Calculated properties

La3Pd2CuAl3 [P-62m], (10-10) surface, 6.3 Å film by r2SCAN+SOC => calculated VBM–CBM gap 0.00 eV
L21 AlNi<sub>2</sub>Ta by LDA (remark: doubtful: it includes the strain energy of another functional's geometry) => E<sub>form</sub> -0.48 eV/atom